Calculations on the (100) face of rutile germania [P4₂/mnm] (11.1 Å thick film) with PBE+D3 (remark: doubtful: it includes the strain energy of another functional's geometry) yield a surface energy γ of 1.09 J m-2. Calculations on a neutral vacant O site (VO) (next to 2 Ge and 1 Sn) in Ge₂O₈SiSn [P2] (24-atom supercell) with HSE06 yield a calculated largest gap near E_F of 2.160 eV and a calculated energy gap between occupied and unoccupied states of 2.160 eV.